First-principles data

HSE06@PBE gives monoclinic Na₂Sb₂TeSe₃ (space group Pm) (biaxially strained by -1% in the (001) plane) a theoretical energy gap of 1.23 eV.